Computed values

rhombohedral lutetium carbodiimide in R32, #155 by r2SCAN meta-GGA → d_NN(C–N) 1.22 angstrom, d_NN(Lu–N) 2.27 angstrom
orthorhombic potassium calcium chloride in Cmcm, #63 by r²SCAN+rVV10 → d_NN(Ca–Cl) 2.69 angstrom, d_NN(K–Cl) 3.08 angstrom
orthorhombic Mg2VO2(BO3) in Pbam, #55 by r²SCAN+U → K/G 1.79, longitudinal elastic wave velocity (v_l) 8.96 km/s, transverse sound velocity 5.07 km/s, mean sound velocity v_m 5.64 km/s, Θ_D 793 K, lower limit of lattice thermal conductivity 2.4 W/m·K
rhombohedral CuZnF6 (copper zinc fluoride) in R-3, #148 by r2SCAN meta-GGA → plasma energy 1.93 eV, RMS Fermi velocity 2.59 ×10⁵ m/s, resistivity–mean free path product (ρλ) 36.9 ×10⁻¹⁶ Ω m², lowest free-carrier plasma energy 1.82 eV, maximum plasma frequency 2.12 eV, electrical resistivity times electron mean free path (ρ·λ) for transport along the best axis 32.1 ×10⁻¹⁶ Ω m²